Compound & Method & Remark & Thermochemical threshold energy at 0 K [eV] \\
\hline
the gas-phase dissociative ionization e⁻ + HfH(NMe2)3 → Hf(NMe2)3⁺ + H + 2 e⁻ & B2GP-PLYP-D3(BJ)//ωB97X-D3(BJ) & not checked against measurements & 8.68 \\
the gas-phase dissociative ionization e⁻ + Si(vinyl)Cl3 → SiCl3 + C2H3⁺ + 2 e⁻ & ωB97M-V//ωB97X-D3(BJ) & not checked against measurements & 12.81 \\
process CBrI(g) + e⁻ → CBr(g) + I⁺(g) + 2e⁻ & B2GP-PLYP-D3(BJ)//ωB97X-D3(BJ) & this method's mean absolute error is over its lab check's limit & 12.26 \\
the gas-phase dissociative electron attachment e⁻ + AsCl2(NHtBu) → AsCl(NHtBu)⁻ + Cl & r²SCAN-D4//ωB97X-D3(BJ) & not checked against measurements & 2.02 \\
gas-phase dissociative electron attachment e⁻ + In(allyl)Me → InMe⁻ + allyl & CCSD(T)//ωB97X-D3(BJ) & not checked against measurements & 0.35 \\
gas-phase ion-pair dissociation e⁻ + MoF2(NH2) → MoF(NH2)⁺ + F⁻ + e⁻ & PBE0-D3(BJ)//ωB97X-D3(BJ) & not checked against measurements & 9.89 \\
gas-phase dissociative electron attachment e⁻ + TeCl(OEt) → TeCl + OEt⁻ & r²SCAN-D4//ωB97X-D3(BJ) & not checked against measurements & 0.56 \\
gas-phase dissociative ionization e⁻ + HfCp2(OMe) → HfCp(OMe)⁺ + Cp + 2 e⁻ & ωB97M-V//ωB97X-D3(BJ) & not checked against measurements & 10.29 \\